Crystal, System, Method, Remark, Result
HCHO adsorbed on the Ir(211) surface, -, optB88-vdW//rev-vdW-DF2, the same calculation in rev-vdW-DF2 missed its lab check, "adsorption energy, with more negative values meaning stronger binding -1.75 eV; formation energy w.r.t. CH₄(g) + H₂O(g) + H₂(g) 0.51 eV"
amorphous InGaZnO4 (cooled at 270 K/ps), "In atom (bonded to 6 O at 2.08 to 2.53 Å), defect-free, quenched sample 2", LAK on r2SCAN geometries, "such values missed their lab check, which had only other elements; a learned potential made the glass", C_Q (e²qQ/h) of ¹¹⁵In -227 MHz
gas-phase dissociative electron attachment e⁻ + Ta(CH2Ph)Cl4 → TaCl4 + CH2Ph⁻, -, ωB97M-V//ωB97X-D3(BJ), not checked against measurements, minimum energy thermochemically required for the reaction at 0 K 1.11 eV
gas-phase dissociation Rh(allyl)(CO)3 → Rh(allyl)(CO)2 + CO, -, ωB97M-V//ωB97X-D3(BJ), not checked against measurements, D_0 0.31 eV
[Ga(H₂O)₆]³⁺ in aqueous solution, "octahedral coordination, spin singlet", ωB97M-V/SMD//B3LYP-D4 with no outer waters, -, intrinsic atomic orbital partial charge on gallium 1.45 e; mean q_IAO per H₂O ligand 0.26 e; q_IAO(most positive H) 0.459 e
one tungsten atom on an unsupported 1H-MoS₂ monolayer with two neighbouring sulfur vacancies on the upper side, -, RPBE on r2SCAN+rVV10 geometries, the same calculation in r2SCAN+rVV10 missed its lab check; a lower state that displaces an atom of the sheet isn't counted, "E_b at the lowest-energy site, relative to the free atom (positive = bound) 5.01 eV; ΔE at the most stable site, relative to an adatom on the defect-free sheet -3.70 eV"
hydroxylated (-111) surface of monoclinic ZrO₂ with 4.5 bridging OH groups per nm², "C atom (in C9H24N3Zr; bonded to 3 H and N; one of 3 alike) of the adsorbed product of the step O-H* + Zr(NEtMe)4 → O-Zr(NEtMe)3* + HNEtMe, coverage 0.75 × 10¹⁴ cm⁻²", HSE06 ΔSCF on r2SCAN+rVV10 geometries, not checked against measurements; the product may have lower forms, ΔE_B(C 1s) relative to C bound to 3 H and N in TEMAZr vapor -0.77 eV
transition state of the first step in aqueous-phase Si-Ge cleavage of the SiGe model compound Si(GeH₃)₂(OH)-GeH₃ by H2O, "3 further explicit waters, in pure water, associative path; at this point: Si-O forms and H transfer", B3LYP-D4/C-PCM, -, silicon–germanium separation along the bond to the leaving group 2.607 Å; magnitude of the imaginary vibrational frequency 105 cm^-1; length of the forming Si–O bond 1.848 Å; forming bond–leaving group bond angle 177 °